## gas-phase dissociation CuCp(thf) → Cu(thf) + Cp, thf: tetrahydrofuran
PBE0-D3(BJ)//ωB97X-D3(BJ) results
remark: not checked against measurements
BDE at 0 K: 2.96 eV

## amorphous In-Zn oxide (In:Zn = 1:1), O atom (bonded to 2 In and 2 Zn; 2.48 Å from the defect) at interstitial H (charge -1; as a hydroxyl; nearest metals Zn at 2.4 Å, Zn at 2.5 Å, In at 2.5 Å, In at 2.6 Å and In at 2.7 Å)
HSE06 on r²SCAN geometries results
remark: such values missed their lab check; a learned potential made the glass; it may ionize in a larger cell; metals trap two of the electrons, and in HSE06 such forms are almost never as stable as charge +1; includes a lasting rearrangement of the glass
electric quadrupole coupling constant C_Q of the O-17 nucleus: 2.10 MHz